Crystal & Case & Functional & Remark & Result \\
\hline
isolated neutral O–Ir diatomic system & lowest state found, referenced to the free atoms & scalar-relativistic MP2 & not checked against measurements; lacks spin-orbit coupling, which matters here & interaction energy (1.4 Å apart) -2.396 eV; interaction energy (1.5 Å apart) -4.544 eV \\
an isolated pair of neutral Ne and La atoms & lowest electronic state found, relative to the separate atoms & scalar-relativistic PBE0 & not checked against measurements & interaction energy (1.1 Å apart) 57.44 eV; interaction energy (1.2 Å apart) 39.01 eV; interaction energy (1.3 Å apart) 27.09 eV; interaction energy (1.4 Å apart) 18.95 eV; interaction energy (1.5 Å apart) 13.22 eV; interaction energy (1.6 Å apart) 9.148 eV \\